Compound	Symmetry	Functional	Result	lab value
LaFe2AsF4	C2/m	r²SCAN+U	D_calc 4.33 g/cc	-
O3-NaCoO₂	R3̄m	r²SCAN+rVV10	D_calc 5.15 g/cc; E_compound − E_competing phases -59 meV atom⁻¹; cohesive energy Ec 4.59 eV/atom	-
Na2La2Ti3O10	I4/mmm	GGA-PBE	D_calc 4.83 g/cc; E_compound − E_competing phases 10 meV atom⁻¹; cohesive energy Ec 6.40 eV/atom	-
RbCr₂OSe₂	P4/mmm	r²SCAN+rVV10	D_calc 5.04 g/cc; E_compound − E_competing phases 24 meV atom⁻¹; cohesive energy Ec 4.17 eV/atom; N(EF) 0.43 per eV per atom	-
NaV₂O₄	P2₁/m	r²SCAN+U	D_calc 3.76 g/cc; E_compound − E_competing phases 35 meV atom⁻¹	-
BaCa₃As₂O	I4mm	r²SCAN+rVV10	D_calc 4.07 g/cc; E_compound − E_competing phases 13 meV atom⁻¹; cohesive energy Ec 4.52 eV/atom	-
MgNiO₂	C2/m	r²SCAN	D_calc 5.23 g/cc; cohesive energy Ec 5.09 eV/atom	-
CsLiPbTe₂	I4̄m2	r²SCAN	D_calc 4.96 g/cc; cohesive energy Ec 2.82 eV/atom	-
Sc₈Pt₃B₆	Cmmm	r²SCAN	D_calc 6.92 g/cc; E_compound − E_competing phases 100 meV atom⁻¹; cohesive energy Ec 5.98 eV/atom; N(EF) 0.38 per eV per atom	-
γ-CuI	F-43m	r²SCAN+rVV10	D_calc 5.91 g/cc; E_compound − E_competing phases 26 meV atom⁻¹; cohesive energy Ec 2.96 eV/atom	density 5.62 g/cm³ (cubic), cohesive energy 125 kcal/mol (thermochemical cycle)
KMgAlF₆	P4mm	r²SCAN	D_calc 2.87 g/cc; E_compound − E_competing phases 47 meV atom⁻¹; cohesive energy Ec 4.94 eV/atom	-
TlCu₄Se₃	P4/mmm	r²SCAN	D_calc 7.44 g/cc; E_compound − E_competing phases 18 meV atom⁻¹; cohesive energy Ec 3.40 eV/atom; N(EF) 0.35 per eV per atom	-